{"formula": "Li4CeSc3Se8", "sg": "R-3m", "xc": "r2SCAN meta-GGA", "DOS effective mass m_d* of the conduction band [m0]": 0.88, "effective density of states at the conduction band edge at 300 K [cm⁻³]": 2.1e+19, "CB1–CB2 separation within the CBM spin channel [eV]": 0.00, "energy separation to the opposite-spin conduction band minimum [eV]": 0.03, "m_h* (DOS) [m0]": 18, "N_v at 300 K [cm⁻³]": 1.8e+21}
{"formula": "Y2GeRuO8", "sg": "C2", "xc": "r2SCAN meta-GGA", "DOS effective mass m_d* of the conduction band [m0]": 5.3, "effective density of states at the conduction band edge at 300 K [cm⁻³]": 3.1e+20, "CB1–CB2 separation within the CBM spin channel [eV]": 0.16, "effective mass of a hole (m*_h) [m0]": 5.5, "m_h* (DOS) [m0]": 5.1, "N_v at 300 K [cm⁻³]": 2.9e+20}
{"formula": "Rb3YPu2S6", "sg": "C2/m, monoclinic", "xc": "r2SCAN+rVV10", "DOS effective mass m_d* of the conduction band [m0]": 17, "effective density of states at the conduction band edge at 300 K [cm⁻³]": 1.8e+21, "CB1–CB2 separation within the CBM spin channel [eV]": 0.00, "m_h* (DOS) [m0]": 22, "N_v at 300 K [cm⁻³]": 2.6e+21, "separation of the two highest valence bands in the VBM spin channel [eV]": 0.00}
{"formula": "K2Y2ZrSe6", "sg": "C2/m, monoclinic", "xc": "r2SCAN+rVV10", "DOS effective mass m_d* of the conduction band [m0]": 1.2, "effective density of states at the conduction band edge at 300 K [cm⁻³]": 3.5e+19, "energy offset of the second conduction band from the first [eV]": 0.26, "effective mass of a hole (m*_h) [m0]": 0.66, "m_h* (DOS) [m0]": 1.3, "N_v at 300 K [cm⁻³]": 3.8e+19}
{"formula": "Na3Sc2PuSe6", "sg": "C2/m, monoclinic", "xc": "r2SCAN meta-GGA", "DOS effective mass m_d* of the conduction band [m0]": 6.8, "effective density of states at the conduction band edge at 300 K [cm⁻³]": 4.5e+20, "CB1–CB2 separation within the CBM spin channel [eV]": 0.03, "energy separation to the opposite-spin conduction band minimum [eV]": 0.37, "effective mass of a hole (m*_h) [m0]": 4.7, "m_h* (DOS) [m0]": 2.6}
{"formula": "palladium tetrafluoride", "sg": "P212121, orthorhombic", "xc": "r2SCAN meta-GGA", "DOS effective mass m_d* of the conduction band [m0]": 7.0, "effective density of states at the conduction band edge at 300 K [cm⁻³]": 4.7e+20, "energy offset of the second conduction band from the first [eV]": 0.00, "effective mass of a hole (m*_h) [m0]": 7.3, "m_h* (DOS) [m0]": 7.0, "N_v at 300 K [cm⁻³]": 4.7e+20}
{"formula": "CsKLiBi", "sg": "R3m, rhombohedral", "xc": "r2SCAN+rVV10", "DOS effective mass m_d* of the conduction band [m0]": 0.12, "effective density of states at the conduction band edge at 300 K [cm⁻³]": 1.1e+18, "energy offset of the second conduction band from the first [eV]": 2.88, "effective mass of a hole (m*_h) [m0]": 1.4, "m_h* (DOS) [m0]": 4.7, "N_v at 300 K [cm⁻³]": 2.5e+20}
{"formula": "Ba3Ga2N4", "sg": "C2/c, monoclinic", "xc": "r2SCAN meta-GGA", "DOS effective mass m_d* of the conduction band [m0]": 1.2, "effective density of states at the conduction band edge at 300 K [cm⁻³]": 3.1e+19, "energy offset of the second conduction band from the first [eV]": 0.17, "effective mass of a hole (m*_h) [m0]": 1.8, "m_h* (DOS) [m0]": 4.2, "N_v at 300 K [cm⁻³]": 2.2e+20}
{"formula": "C15H10Br2N2O2", "sg": "P-1, triclinic", "xc": "r2SCAN+rVV10", "DOS effective mass m_d* of the conduction band [m0]": 11, "effective density of states at the conduction band edge at 300 K [cm⁻³]": 9e+20, "energy offset of the second conduction band from the first [eV]": 0.00, "effective mass of a hole (m*_h) [m0]": 9.6, "m_h* (DOS) [m0]": 7.6, "N_v at 300 K [cm⁻³]": 5.3e+20}
{"formula": "Ba2CuAgAs2", "sg": "P-6m2", "xc": "r2SCAN+rVV10", "DOS effective mass m_d* of the conduction band [m0]": 1.1, "effective density of states at the conduction band edge at 300 K [cm⁻³]": 2.7e+19, "energy offset of the second conduction band from the first [eV]": 0.11, "effective mass of a hole (m*_h) [m0]": 0.21, "m_h* (DOS) [m0]": 0.42, "N_v at 300 K [cm⁻³]": 6.8e+18}
{"formula": "CsK2Bi2Br9", "sg": "P321, trigonal", "xc": "r2SCAN+rVV10", "DOS effective mass m_d* of the conduction band [m0]": 0.66, "effective density of states at the conduction band edge at 300 K [cm⁻³]": 1.4e+19, "energy offset of the second conduction band from the first [eV]": 0.26, "effective mass of a hole (m*_h) [m0]": 1.1, "m_h* (DOS) [m0]": 2.6, "N_v at 300 K [cm⁻³]": 1.1e+20}
{"formula": "AgGaTeSe", "sg": "Cc, monoclinic", "xc": "r2SCAN+rVV10", "DOS effective mass m_d* of the conduction band [m0]": 0.093, "effective density of states at the conduction band edge at 300 K [cm⁻³]": 7.1e+17, "energy offset of the second conduction band from the first [eV]": 1.48, "effective mass of a hole (m*_h) [m0]": 0.39, "m_h* (DOS) [m0]": 0.45, "N_v at 300 K [cm⁻³]": 7.5e+18}
{"formula": "CoFeRh4S8", "sg": "F-43m, cubic", "xc": "r2SCAN meta-GGA", "DOS effective mass m_d* of the conduction band [m0]": 2.3, "effective density of states at the conduction band edge at 300 K [cm⁻³]": 8.7e+19, "CB1–CB2 separation within the CBM spin channel [eV]": 0.00, "energy separation to the opposite-spin conduction band minimum [eV]": 0.06, "effective mass of a hole (m*_h) [m0]": 1.5, "m_h* (DOS) [m0]": 3.2}
{"formula": "In3VF6", "sg": "Pnnm, orthorhombic", "xc": "r2SCAN+U", "DOS effective mass m_d* of the conduction band [m0]": 14, "effective density of states at the conduction band edge at 300 K [cm⁻³]": 1.3e+21, "CB1–CB2 separation within the CBM spin channel [eV]": 0.00, "energy separation to the opposite-spin conduction band minimum [eV]": 0.38, "effective mass of a hole (m*_h) [m0]": 0.60, "m_h* (DOS) [m0]": 1.1}
{"formula": "DyFeGe2O7", "sg": "C2/m", "xc": "r2SCAN+U", "DOS effective mass m_d* of the conduction band [m0]": 28, "effective density of states at the conduction band edge at 300 K [cm⁻³]": 3.7e+21, "CB1–CB2 separation within the CBM spin channel [eV]": 0.00, "effective mass of a hole (m*_h) [m0]": 12, "m_h* (DOS) [m0]": 9.7, "N_v at 300 K [cm⁻³]": 7.6e+20}
{"formula": "K2SeS2", "sg": "Cmc21", "xc": "r2SCAN+rVV10", "DOS effective mass m_d* of the conduction band [m0]": 1.1, "effective density of states at the conduction band edge at 300 K [cm⁻³]": 2.8e+19, "energy offset of the second conduction band from the first [eV]": 0.81, "effective mass of a hole (m*_h) [m0]": 2.7, "m_h* (DOS) [m0]": 4.1, "N_v at 300 K [cm⁻³]": 2.1e+20}